DFT results

RPBE + Boltzmann transport with electron-phonon scattering predicts that L12 MgAg3 (Pm-3m) (remark: the same calculation in r2SCAN missed its lab check) has a phonon-limited resistivity at 295 K of 3.27 μΩ cm and an electron mean free path at 295 K, as ρλ over the phonon-limited resistivity of 27.2 nm.
LAK on r2SCAN geometries gives an In atom (neighbours O at 2.04, 2.06, 2.11, 2.23 and 2.29 Å; nearest metal In at 3.19 Å; 2.81 Å from the defect) at interstitial H (charge 0; as H on metal; nearest metals In at 2.1 Å, In at 2.7 Å, In at 2.8 Å, Zn at 3.0 Å and In at 3.4 Å) in low-density a-InGaZnO4 model with ρ = 5.53 g·cm⁻³ (remark: a learned potential made the glass; the isotropic part lacks core polarization; this form is never the stable one in HSE06) an isotropic ¹¹⁵In hyperfine coupling of -58.7 MHz, a principal ¹¹⁵In hyperfine value (smallest in size) of -56.4 MHz, a principal ¹¹⁵In hyperfine value (middle in size) of -59.8 MHz and a principal ¹¹⁵In hyperfine value (largest in size) of -60.0 MHz.
HISS gives nitrogen incorporated in place of oxygen in an amorphous Ga-Zn-O network (Ga-to-Zn ratio of 2 to 1) (O site, pre-defect bonds to Ga of 1.86/1.92/2.02 Å, E_F = E_C, vs. ½N2 and ½O2) (remark: a learned potential made the glass; not checked against measurements, and a related check on crystals missed; one site in one model; includes a lasting rearrangement of the glass) a formation energy (charge +1) of 6.84 eV.
r2SCAN on r2SCAN+rVV10 geometries gives Ca substituting for Ba at the 180° domain wall on (100) in tetragonal BaTiO3 (film lattice parameters a and b pinned to SrTiO3, defect charge 0, on site (0, 0, 0) of the non-polar prototype cell, one defect in every 65 Å² of wall plane, wall held planar throughout its motion) (remark: not checked against measurements; the defect partly reverses its neighbours) a barrier for the wall to step through the defect (easier direction) of 0.250 eV, a barrier for the wall to step through the defect (harder direction) of 0.419 eV, a highest overall climb for the wall to pass the defect (easier direction) of 0.419 eV and a highest overall climb for the wall to pass the defect (harder direction) of 0.420 eV.
r²SCAN gives a Si dangling bond (backed by three Si, a centre of the Pb family) with added H near the interface of Si2N2O on Si(001) (0.9 Å into the Si from interface 1) (remark: one site in one model; a lower structure may be missing; the same calculation in HSE06 missed its lab check) a passivation reaction energy (negative if exothermic) exchanging atoms with H2 molecules (Fermi level at mid-gap of Si) of -0.91 eV.
RPBE + a wind-force scattering model predicts that the hop of a single Nb impurity into an adjacent Ir vacancy in iridium (Fm-3m) (2.72 Å hop along (0, 0.5, 0.5) in fractional coordinates) (remark: the same calculation in r2SCAN missed its lab check; its sign is often wrong in transition metals) has an electron-wind coefficient K, the wind's effective charge times the resistivity (negative if pushed along the electron flow) (current along the jump) of 135 μΩ cm.
rev-vdW-DF2 gives the reaction RhCp(CO)2* → Rh(cyclo[CCHCHCHCH])(CO)2* + H* on Rh(111) precovered with 3.8 NH per nm² (simulation cell of 1.57 nm² in the surface plane) (remark: this method missed its lab check on clean surfaces' barriers) an activation barrier from the adsorbed reactant of 0.69 eV, an energy of the transition state relative to the gas-phase reactant of -2.19 eV and an energy of the transition state less that on the clean surface, both relative to the gas of 0.46 eV.
r2SCAN ΔSCF gives an O atom (neighbours Zn at 1.88 Å (which has 4 O), Ga at 1.90 Å (4 O), Zn at 1.96 Å (4 O), Zn at 2.04 Å (4 O)) in a-InGaZnO (In:Ga:Zn = 5:1:3) (quenched structure 2, no defects) (remark: not checked against measurements; a learned potential made the glass) a core-level O 1s binding-energy shift (relative to its element's mean in the defect-free film) of 0.82 eV.